DFT results

- the intermediate in the aqueous cleavage of the Si-O bond of Si(OH)F2-OSiH3 (a cluster model of SiO2) by water, no further explicit waters, etchant at 1 mol/L, associative path; at this point: adduct: B3LYP-D4/C-PCM r(Si–O_leaving) 1.629 angstrom
- InGaZnO4 quenched into the amorphous state at 3 K ps⁻¹, Ga atom (bonded to 4 O; 3.27 Å from the defect) at an O vacancy with one H 4.4 Å away (charge +1; as H on metal; the missing O was bonded to 2 Ga and 1 Zn; the metals nearest to the vacant site are Ga at 1.8 Å, Ga at 2.0 Å, Zn at 2.7 Å, Zn at 2.9 Å and Zn at 3.2 Å): LAK on r²SCAN geometries (remark: such values missed their lab check; a learned potential made the glass) ⁷¹Ga quadrupolar coupling constant C_Q 14.7 MHz